Simulation summary

When AlCu2Ni12Pt (space group I4/mmm) is calculated with hybrid DFT (HSE06) (remark: doubtful: it includes the strain energy of another functional's geometry), the energy of mixing from PtNi6Cu and AlNi6Cu in the P4/mmm structure is -44.01 meV/atom.